Calculated properties

formula; symmetry; system; functional; remark; result
HfO4Zr; Pc; Pt_Hf center, polar orthorhombic phase, Hf and Zr in alternate (001) planes, charge 0, atom: Pt with 6 O at 2.00 to 2.11 Å, part of the defect; HSE06 ΔSCF on r2SCAN geometries; such values missed their lab check, which had only other elements; core-level Pt 4f binding-energy shift (relative to Pt on Hf's site at charge -2) 2.73 eV
monoclinic HfO2(010) between Pt(111) electrodes; -; "Pt atom (bonded to 9 Pt at 2.72 to 2.94 Å; in the electrode's outer plane) in a stack"; LAK ΔSCF on r2SCAN geometries; "atoms' shifts narrowly missed their lab check; one small model of the interface"; core-level Pt 4f binding-energy shift (relative to the mean line inside the electrode) -0.47 eV
α-Al2O3; R-3c; interstitial Pt, charge 0, atom: Pt with 3 O at 1.91 to 2.37 Å and 4 Al at 2.20 to 2.43 Å, part of the defect; PBEsol ΔSCF on r2SCAN geometries; such values missed their lab check, which had only other elements; core-level Pt 4f binding-energy shift (relative to Pt on Al's site at charge +1) -4.25 eV
amorphous SiO2 sandwiched between two Pt(111) electrodes; -; "Pt atom (bonded to 1 O at 2.17 Å and 8 Pt at 2.63 to 2.93 Å; in the electrode's outer plane) in a stack"; LAK ΔSCF on r2SCAN geometries; "atoms' shifts narrowly missed their lab check; one small model of the interface; the stack has a lower, rebuilt form"; core-level Pt 4f binding-energy shift (relative to the mean line inside the electrode) 0.09 eV